monoclinic hafnium(IV) oxide in P21/c, Cr substituting for Hf, spin magnetic moments of 1 and 2 μB in charge states +1 and 0, respectively / r²SCAN (remark: the host also self-traps holes; such energies were too low in their lab check) / vertical photoionization energy (hole release from charge +1) 1.52 eV